First-principles data

Crystal & Space group & Case & Method & Remark & Principal ²⁹Si hyperfine value (smallest in size) [MHz] & Principal ²⁹Si hyperfine value (middle in size) [MHz] & Principal ²⁹Si hyperfine value (largest in size) [MHz] \\
\hline
4H-SiC & P63mc & F on C's site, 4H polytype, charge +2, spin 1/2, on the quasi-cubic site of C, about Cs symmetry, nucleus: Si with 3 C at 1.82 to 1.85 Å and 1 F at 1.87 Å, 3.52 Å from the atom with the most spin & HSE06 & this charge is never the stable one; the isotropic part lacks core polarization & -9.12 & -9.33 & -26.7 \\
beta-Si3N4 & - & Ta interstitial, charge -2, spin 1/2, about C1 symmetry, nucleus: Si with 4 N at 1.73 to 1.76 Å, 3.51 Å from the atom with the most spin & HSE06 & a lower, rearranged state exists; the isotropic part lacks core polarization & -8.50 & -9.02 & -9.66 \\
c-Si & - & Y on a lattice site, charge 0, spin 1/2, about C1 symmetry, nucleus: Si with 3 Si at 2.30 to 2.34 Å and 1 Y at 2.70 Å, 5.12 Å from the atom with the most spin & HSE06 & sensitive to the k-mesh; the isotropic part lacks core polarization & -10.0 & -10.2 & -39.2 \\
zinc-blende Si0.5Ge0.5 & F-43m, no. 216 & B interstitial, an ordered alloy, charge 0, spin 1/2, about Cs symmetry, nucleus: Si with 4 Ge at 2.37 to 2.40 Å, 5.5 Å from the atom with the most spin, mean of 2 alike & HSE06 & this charge is never the stable one; the isotropic part lacks core polarization & -19.3 & -19.4 & -23.6 \\
sinoite (Si2N2O) & - & Si-site Fe, charge 0, spin 2, about C1 symmetry, nucleus: Si with 1 O at 1.62 Å and 3 N at 1.72 to 1.73 Å, 3.14 Å from the atom with the most spin & HSE06 & the isotropic part lacks core polarization & -3.53 & -3.77 & -5.72 \\
alpha-quartz SiO2 & P3221 & interstitial Au, charge 0, spin 1/2, about C1 symmetry, nucleus: Si with 4 O at 1.62 to 1.71 Å and 1 Au at 2.42 Å, 2.42 Å from the atom with the most spin & HSE06 & this charge is never the stable one; the isotropic part lacks core polarization & -45.3 & -47.2 & -68.5 \\